Calculated properties

Q: What does DFT (r2SCAN) give for a rhenium atom occupying a manganese lattice site (12-fold site) in cubic Mn23C6 (Fm-3m, cubic) (1-in-23 replacement) (remark: doubtful)?
A: The density of states within about 0.4 eV of the Fermi energy is 0.814 states/eV per atom, the spin polarization ratio near the Fermi energy is 2.38 %, the net spin magnetisation per cell is 22.44 Bohr magnetons and the max. atomic spin moment ms is 3.505 Bohr magnetons.

Task: estimate the AM05 result for tetragonal Mg14InSn (P4/mmm, tetragonal).
Answer: density of states within about 0.4 eV of the Fermi energy 0.416 states/eV per atom

Task: estimate the MACE-MPA-0 (machine-learned potential) result for cubic TiFeIrGa (F-43m, cubic).
Answer: shear modulus (VRH average) 86.22 GPa, aggregate Young's modulus Y (VRH) 225.9 GPa, C11 276.2 GPa, C12 159.6 GPa, C44 112.0 GPa and Poisson's ratio (Hill) 0.310

Q: What does vdW-DF2 give for monoclinic K2CdSbH(100) surface (P2_1/m, monoclinic) (21.2 Å thin film)?
A: The IP is 2.67 eV.

Task: estimate the OFR2 result for NaLi5O6 (R32).
Answer: cell volume per atom 9.0 A^3/atom

Task: estimate the DFT (r2SCAN) result for monoclinic BaPdO3 (C2/m, monoclinic).
Answer: cell volume per atom 15.0 A^3/atom

Q: What does DFT (r2SCAN) give for orthorhombic CaPbO3(001) surface (Pnma, orthorhombic) (5.7 Å thin film)?
A: The γ_surf is 1.03 J/m2.

Task: estimate the DFT (PBEsol) result for rhombohedral InGa4NAs4(11-20) surface (R3m, rhombohedral) (3.9 Å thin film).
Answer: E_vac − E_CBM 3.57 eV

Task: estimate the LAK result for monoclinic PbHfO3(010) surface (P2_1/m, monoclinic) (10.3 Å thin film) (remark: doubtful: it includes the strain energy of another functional's geometry).
Answer: γ_surf 0.79 J/m2

Q: What does DFT (r2SCAN) give for hexagonal Mg3Y3PtPd2(10-10) surface (P-62m, hexagonal) (6.3 Å thin film)?
A: The γ_surf is 1.21 J/m2.

Q: What does DFT (r2SCAN) give for orthorhombic SnPtO4(100) surface (Cmmm, orthorhombic) (13.1 Å thin film)?
A: The IP is 7.08 eV.

Task: estimate the HSE06+D3 result for YFBr2 (Immm).
Answer: computed energy band gap 4.91 eV

Q: What does DFT (LDA) give for a neutral H interstitial in La5CSe4 (I4) (40-atom cell)?
A: The density of states within about 0.4 eV of the Fermi energy is 0.427 states/eV per atom.

Q: What does vdW-DF-C09 give for neutral antisite silver on the tin sublattice (next to 12 Cu) in monoclinic AgCu8Sn3 (C2, monoclinic) (pure-element reservoirs, 48-atom supercell) (remark: doubtful: it includes the strain energy of another functional's geometry)?
A: The energy of formation is 0.19 eV.

Q: What does DFT (PBEsol) give for tetragonal BZrN2Cl (I-4m2, tetragonal)?
A: The elastic-constant Debye temperature TD is 409.0 K.

Q: What does hybrid DFT (HSE06) give for a thin film exposing the (0001) face of Co2Si3 (thickness: approx. 9 Å)?
A: The computed energy band gap is 0.00 eV.

Task: estimate the DFT (r2SCAN) result for Sr substituting for K in K2CdO2 (Pbcn) (1 in 16).
Answer: a-axis lattice constant 9.957 angstrom, cell parameter along the b axis 6.184 angstrom, cell length c 6.223 angstrom, ⟨d⟩ from the doped site to its 4 NNs 2.461 angstrom and atomic volume change ΔΩ/Ω0 0.437 %

Task: estimate the hybrid DFT (HSE06) result for a neutral C interstitial in Ti2C (P-3m1) (27-atom cell).
Answer: density of states within about 0.4 eV of the Fermi energy 0.439 states/eV per atom

Task: estimate the r2SCAN+SOC result for Hf3Cu4Si2 (P-62m).
Answer: density of states within about 0.4 eV of the Fermi energy 0.312 states/eV per atom

Task: estimate the DFT (PBEsol) result for a ruthenium atom occupying an iron lattice site (site 2 of 3) in tetragonal Fe7Ni (P4/mmm, tetragonal) (1-in-28 replacement) (remark: doubtful).
Answer: density of states within about 0.4 eV of the Fermi energy 1.342 states/eV per atom, spin polarization ratio near the Fermi energy 7.68 %, net spin magnetisation per cell 26.91 Bohr magnetons and max. atomic spin moment ms 1.882 Bohr magnetons

Task: estimate the HSE06+D3 result for a nanosheet of monoclinic MgSn4ZnO6 (Cm, monoclinic) (2-layer-thick film) (remark: doubtful).
Answer: IP 5.15 eV

Task: estimate the rVV10 result for a nanosheet of monoclinic Pt2SSe2Te (P2_1, monoclinic) (1-layer).
Answer: cleavage energy 0.45 J/m2

Q: What does DFT (LDA) give for BaAgCuS2 (Cmme)?
A: The cell volume per atom is 20.4 A^3/atom.

Q: What does DFT (r2SCAN) give for a palladium atom occupying a nickel lattice site in tetragonal Ti2NiAu (P4mm, tetragonal) (1-in-8 replacement)?
A: The a-axis lattice constant is 3.181 angstrom, the cell length c is 6.027 angstrom, the ⟨d⟩ from the doped site to its 14 NNs is 2.885 angstrom and the atomic volume change ΔΩ/Ω0 is 1.025 %.

Task: estimate the DFT (r2SCAN) result for hexagonal Zr2CoGa3(10-10) surface (P6_3/mmc, hexagonal) (9.0 Å thin film).
Answer: γ_surf 1.59 J/m2

Q: What does optB88-vdW give for a neutral missing silver atom (next to 3 S and 1 Se) in monoclinic Ag2TeS2Se (Cc, monoclinic) (pure-element reservoirs, 48-atom supercell) (remark: doubtful: it includes the strain energy of another functional's geometry)?
A: The energy of formation is 0.89 eV.

Task: estimate the hybrid DFT (HSE06) result for a hydrogen atom occupying an oxygen lattice site in antifluorite Li2O (1-in-16 replacement) (remark: doubtful: it includes the strain energy of another functional's geometry).
Answer: substitution energy 7.91 eV

Q: What does OFR2 give for tetragonal CoAl3(100) surface (P4_2/mnm, tetragonal) (9.3 Å thin film) (remark: doubtful: it includes the strain energy of another functional's geometry)?
A: The γ_surf is 2.01 J/m2.

Q: What does hybrid DFT (HSE06) give for a boron atom occupying a carbon lattice site (next to 6 Hf) in monoclinic Hf2Ta4C5 (C2/m, monoclinic) (1-in-15 replacement)?
A: The substitution energy is 0.66 eV.

Q: What does DFT (PBEsol) give for Heusler TiCo2Sn (Fm-3m, cubic)?
A: The net spin moment is 0.50 μB/atom.
In the lab, TiCo2Sn (Fm-3m) shows a saturation moment per atom of 0.49 μB (full Heusler).

Task: estimate the hybrid DFT (HSE06) result for tetragonal AgInSn2(110) surface (P4/mmm, tetragonal) (9.3 Å thin film).
Answer: workfunction 4.05 eV

Q: What does r2SCAN+D3(BJ) give for monoclinic Pt5PdTe9S3 (Cm, monoclinic)?
A: The density of states within about 0.4 eV of the Fermi energy is 0.292 states/eV per atom and the mixing energy relative to Pt5PdS12 and Pt5PdTe12 in the C2/m structure is 40.66 meV atom⁻¹.